First-principles data

Ag1 In1 S2 [P3m1] / PET-OMAD-S (machine-learned potential) / heat of formation: -0.40 eV per atom
YCu2Ga2 [I4/mmm] / MACE-MPA-0 (machine-learned potential) / heat of formation: -0.43 eV per atom
Nb5 Ti2 [R-3m] / HSE06 hybrid DFT / heat of formation: 0.04 eV per atom
NaBiS2 [I41/amd] / N12 / heat of formation: -0.67 eV per atom
Ge3 Sn1 [C2/m] / r2SCAN+D3(BJ) (remark: doubtful: it includes the strain energy of another functional's geometry) / heat of formation: 0.04 eV per atom
In6 S12 Te1 [R-3] / r2SCAN meta-GGA (remark: doubtful: it relaxed to a cell whose proportions differ from the given one's by over 8%) / heat of formation: -0.45 eV per atom
Ca1 Co1 Ge1 Si2 [I4mm] / DFT-LDA / heat of formation: -0.60 eV per atom
As2 In5 P1 Sb2 [Imm2] / r2SCAN meta-GGA / heat of formation: -0.31 eV per atom
NbMoRuPt [Ama2] / SevenNet-0 (machine-learned potential) / heat of formation: -0.32 eV per atom
Ir2 P2 S1 Te1 [P2$_1$] / r2SCAN+D3(BJ)-ATM / heat of formation: -0.68 eV per atom
Al3 As1 B1 P3 [Pmm2] / DFT (PBEsol) / heat of formation: -0.30 eV per atom
WRh2Ni [I4/mmm] / AM05 / heat of formation: -0.20 eV per atom
As2 Ga5 N2 P1 [R3m] / HSE06 hybrid DFT / heat of formation: -0.18 eV per atom
Rh1 Ta1 Ti1 W1 [F-43m] / DFT (PBEsol) / heat of formation: -0.37 eV per atom
Ga1 Mg1 Pd1 [I4mm] / SCAN+rVV10 / heat of formation: -0.63 eV per atom
Al1 Ni1 P1 [P-6m2] / r2SCAN meta-GGA / heat of formation: -0.29 eV per atom
W3B2 [P4/mbm] / MS1 / heat of formation: -0.19 eV per atom
PbSiS2Se2 [C2] / SCAN+rVV10 / heat of formation: -0.37 eV per atom
Ga1 Li1 S2 [I-42d] / SevenNet-l3i5+D3(BJ) (machine-learned potential) / heat of formation: -1.13 eV per atom
Cu4 Ge1 S3 Se5 Si1 Zn2 [P1] / r2SCAN meta-GGA / heat of formation: -0.52 eV per atom
Ga2 In2 S2 Se1 Te1 [Cm] / PET-OMat-S+D3(BJ) (machine-learned potential) / heat of formation: -0.51 eV per atom
Fe2 La1 Mn2 P4 Y1 [C222] / rev-vdW-DF2 (remark: doubtful: it includes the strain energy of another functional's geometry) / heat of formation: -1.00 eV per atom
Ca1 In4 La1 [Imm2] / HSE06 hybrid DFT / heat of formation: -0.55 eV per atom
Al2 Au2 S1 Se3 [P1] / WC (remark: doubtful: it includes the strain energy of another functional's geometry) / heat of formation: -0.53 eV per atom